Computed values

D019 lanthanum trialuminide was studied in r2SCAN (remark: metallic, and in good metals electrons carry most of the heat), where its electronic contribution to the thermal conductivity at 300 K (Wiedemann–Franz law) equals 29.00 W/(m K), its mean sound velocity (Debye average) equals 3.47 km s⁻¹, its fastest elastic wave speed in any crystal direction equals 6.22 km s⁻¹, its slowest speed of sound in any crystal direction equals 2.42 km s⁻¹, its polycrystalline acoustic impedance equals 22.2 MRayl and its Cahill minimum thermal conductivity κ_min at 300 K equals 0.76 W/(m K).